DFT results

- an extra Ir atom in amorphous Y2O3, charge +2, Fermi level at mid-gap, mean over cells' lowest sites: r2SCAN+rVV10 on r2SCAN geometries (remark: not checked against measurements; a learned potential made the glass; the glass settled further in some cells) solution energy relative to bulk Ir 1.86 eV, solution energy relative to a free Ir atom -5.71 eV
- monoclinic HfO2(010) between Mo(110) electrodes with 5.6 more O per nm², O atom (bonded to 2 Hf at 2.08 Å and 2 Mo at 2.27 to 2.41 Å; 2.4 Å from the defect's centre; 1.9 Å into the monoclinic HfO2(010) from the electrode's outer plane) at an O vacancy (4.3 Å into the monoclinic HfO2(010) from the electrode's outer plane) in a stack: r2SCAN ΔSCF (remark: atoms' shifts narrowly missed their lab check; one small model of the interface; a lower structure may be missing) ΔBE (O 1s, same atom, with defect minus without) -0.02 eV
- Si-Si oxidation step for Si in NH3/H2O2/H2O solution (cluster model: SiF3-SiH3), 3 further explicit H2O molecules, [etchant] 1 M, preassociated, alternative path, multistep oxidation pathway: ωB97M-V/SMD//B3LYP-D4 (remark: this method missed its lab check) ΔG‡(25 °C, largest rise from reactants or any earlier minimum) 37.7 kJ mol⁻¹
- isolated Zn adatom on F-terminated TiN(111) (a full F monolayer in place of the next N layer), prior to any reaction with the substrate: RPBE (remark: the same calculation in r2SCAN+rVV10 missed its lab check; an idealized termination) energy released on adsorbing a free atom from vacuum (positive if exothermic) 0.02 eV
- amorphous InGaZnO4 with a surface OH density of 6.9 nm⁻², reaction O-H* + Zr(NEtMe)4 → O-Zr(NEtMe)3* + HNEtMe (first ligand exchange), 1.16 nm² surface cell: HSE06-D3(BJ)//r2SCAN+rVV10 (remark: not checked against measurements; one patch of a glass that a learned potential made) reaction energy from separated reactants to separated products at the most favorable site found -2.42 eV
- wurtzite ZnO [P63mc], Ga on Zn's site next to N on O's site, charge +1, spin 1/2, about Cs symmetry, nucleus: O with 4 Zn at 1.94 to 2.03 Å, 3.16 Å from the atom with the most spin: r2SCAN on HSE06 geometries eQV_zz/h at the ¹⁷O nucleus -0.98 MHz, atomic spin population (Voronoi partitioning) 0.057 electrons
- diamond cubic Si [Fd-3m], nearest-neighbor Zn_Si–Co_i pair, charge 0, spin 1/2, about Cs symmetry, nucleus: Si with 3 Si at 2.33 to 2.35 Å, 1 Co at 2.59 Å and 1 Zn at 2.60 Å, 2.59 Å from the atom with the most spin: HSE06 (remark: the ground state is unsure; may be spin-contaminated; the isotropic part lacks core polarization) isotropic HFCC of ²⁹Si 65.8 MHz, silicon-29 dipolar hyperfine coupling constant (A∥ − A_iso)/2 31.5 MHz
- C_i near SiO2/4H-SiC on the polar (0001) and (0001̄) faces (model 3), 0.6 Å into the amorphous SiO2 from interface 2, the C face, (000-1), of 4H-SiC against SiO2, bonded to 1 C + 1 O at charge +2, bonded to 1 C + 1 H + 1 O + 1 Si at charge -2, Fermi level at the VBM of 4H-SiC, against graphite: HSE06 (remark: one site in one model; includes a wider rearrangement of the stack; the defect moves or rebonds away from this site; not checked against measurements) formation energy (q = -1) 5.33 eV, formation energy (q = -2) 8.40 eV